Simulation summary

With MS-PBEl, we obtain for C3MoTaTi2 [P-1, triclinic] (remark: doubtful: it includes the strain energy of another functional's geometry) an enthalpy of formation of -0.62 eV per atom. Calculations on HfMoSb [I4/mmm] with PBEsol yield an enthalpy of formation of -0.33 eV per atom. Calculations on NbSn2 [I4/mcm, tetragonal] with r2SCAN yield an enthalpy of formation of -0.07 eV per atom. With MS2, we obtain for AgCaGaMgSe4 [I-4, tetragonal] (remark: doubtful: it includes the strain energy of another functional's geometry) an enthalpy of formation of -0.99 eV per atom.